Calculated properties

In6P2As3Sb in P1, neutral Sb-on-As antisite defect (site 1 of 3), calculated in a cell of 24 atoms
functional: LDA
computed energy gap between occupied and unoccupied states: 0.000 eV

SrAgCu2 in R3m
functional: PET-MAD-S 1.6 (machine-learned potential)
elastic constant C44: 16.16 GPa
VRH Poisson's ratio: 0.300
isotropic aggregate VP: 3.680 km/s
shear sound speed (polycrystalline): 1.966 km/s
ΘD (elastic): 235.4 K

In3Pd2 in P-3m1, Y atom occupying a Pd lattice site, 5.56% Y-doped
functional: GGA-PBEsol
density of states within about 0.4 eV of the Fermi energy: 0.332 states/eV per atom

(0 1 0)-oriented Pt2FeZr5 surface in Pbam, film 10.3 angstroms in thickness
functional: HSE
density of states within about 0.2 eV of the Fermi energy: 0.592 states/eV per atom

PtVHf2N in P4/mmm, neutral Pt vacancy, calculated in a cell of 30 atoms
functional: PBEsol+DMFT
highest long-lived on-site d-electron moment in the paramagnetic (PM) phase: 0.988 μB
largest instantaneous d-shell magnetic moment: 2.032 μB

Sn2Mo in I4/mcm, neutral Mo-on-Sn antisite defect, calculated in a cell of 24 atoms
functional: r²SCAN
density of states within about 0.4 eV of the Fermi energy: 0.539 states/eV per atom

ZnBeTe2 in Pna21
functional: HSE12
computed energy band gap: 2.99 eV

Ga7CuBa2 in C222, Sn atom occupying a Ga lattice site (site 1 of 5), substitution level 1/21
functional: MACE-MPA-0 (machine-learned potential)
substitution energy: 0.10 eV

Pt3Zn2, (0001) film, about 11 Å thick ({111} on the underlying cubic axes), with Ir for the outermost Pt
functional: HSE
computed energy band gap: 0.00 eV

(1 0 1)-oriented Co2SrSb2 surface in I4/mmm, film 12.0 angstroms in thickness
functional: r²SCAN
mean nearest-neighbor separation: 2.651 Å
slab thickness d between the centres of the outermost atoms: 11.69 Å
minimum interatomic distance: 2.490 Å

InTa3, film with its surfaces parallel to the (110) planes, approximately 7 Å thick
functional: GGA-PBEsol
density of states within about 0.2 eV of the Fermi energy: 0.965 states/eV per atom

cubic V2ZrO7 in Pa-3, In atom occupying a Zr lattice site, substitution level 1/4
functional: GGA-PBEsol
substitution energy: 7.94 eV

(11-20)-oriented IrLiRb2H6 surface in P-3m1, film 5.9 angstroms in thickness
functional: HSE
electron affinity χ: 1.27 eV

Al3Ag2La2 in C2/m, Ni atom occupying an Al lattice site (5-fold site), substitution level 1/12
functional: SG4
density of states within about 0.4 eV of the Fermi energy: 0.653 states/eV per atom

ZB InAs, B atom occupying an In lattice site, 12.5% B-doped
functional: r²SCANh
computed widest band gap in the vicinity of the Fermi level: 0.272 eV
computed energy gap between occupied and unoccupied states: 0.272 eV
measured: undoped InAs (cubic, F-43m): band gap = 0.35 eV (293 K)

CuLa4Mg in P4/mmm, Au atom occupying a Mg lattice site, 25% Au-doped
functional: SOGGA
density of states within about 0.4 eV of the Fermi energy: 1.207 states/eV per atom

(10-10)-oriented Cu2CaSi surface in P63/mmc, film 10.5 angstroms in thickness
functional: HSE
computed energy band gap: 0.00 eV

AlIn2As3 in P63mc, neutral As-on-In antisite defect (site 2 of 2), calculated in a cell of 36 atoms
functional: r²SCAN
mean outward displacement of first-shell atoms from the defect site: -0.006 Å
maximum change in position of a host atom: 0.055 Å

AuRbS2O8 in P-1, neutral Au self-interstitial, calculated in a cell of 36 atoms
functional: DD-RSH-CAM
computed energy gap between occupied and unoccupied states: 4.722 eV
cell spin magnetic moment: 1 μB
largest local magnetic moment (spin contribution): 0.632 μB

Bi7La3 in Cmmm
functional: PET-MAD-S 1.6 (machine-learned potential)
remark: without LO-TO splitting
highest optical phonon frequency at Γ: 105 cm⁻¹

Zn2In2PNO2 in Pm
functional: r²SCAN
density of states within about 0.4 eV of the Fermi energy: 0.064 states/eV per atom
ΔE_mix vs. Pmc21 ZnInNO and Pmc21 ZnInPO: 67.59 meV/atom

In2Al3N5 in C2, (100) surface, 3.6 Å film
functional: r²SCAN+D3(BJ)
surface energy: 2.40 J m⁻²

Sn3TiS8 in P-3m1, Se atom occupying a S lattice site (site 3 of 4), substitution level 1/24
functional: LDA
remark: doubtful: it includes the strain energy of another functional's geometry
substitution energy: 0.37 eV

Hf4C3N in P4/mmm, (110) surface, 11.4 Å film
functional: HSE
computed energy band gap: 0.00 eV

TaHf3Se8 in P-3m1, neutral Se vacancy (site 3 of 4), calculated in a cell of 36 atoms
functional: rVV10
density of states within about 0.4 eV of the Fermi energy: 0.426 states/eV per atom

CrTiP8 in C2
functional: PBEsol+SOC
total magnetic moment per atom: 0.05 μB/atom

Ga3P2As in C2/m, (100) surface, 11.8 Å film
functional: r²SCAN
ionization potential (IP): 4.83 eV

In6P3AsSb2 in Pm, Se substituting for P (site 2 of 3), 1 in 6
functional: r²SCAN
a-axis length: 7.595 Å
b-axis lattice constant: 4.403 Å
lattice constant c: 10.71 Å
average bond length at the dopant site (4 nearest neighbors): 2.785 Å
relative variation of the volume per atom: 2.392 %

CaCuBi, (110) film, about 9 Å thick, with Mg for the outermost Ca
functional: r²SCAN
ionization potential (IP): 4.07 eV

Ca2Hf3O8 in C2/m, (110) surface, 16.4 Å film
functional: N12
ionization potential (IP): 5.76 eV

PdAsO4 in I41md, Pb atom occupying an As lattice site, substitution level 1/6
functional: r²SCAN
a-axis length: 6.560 Å
lattice constant c: 6.029 Å
average bond length at the dopant site (6 nearest neighbors): 2.125 Å
relative variation of the volume per atom: 2.658 %

Ca2AgCu2 in C2/c, (100) surface, 14.2 Å film
functional: AM05
density of states within about 0.2 eV of the Fermi energy: 0.476 states/eV per atom